## Sr(SH)I (No. 186)
HSE06 hybrid DFT results
calculated band gap: 4.90 eV

## Gd3InO6 (R-3)
HSE06 hybrid DFT results
calculated band gap: 4.97 eV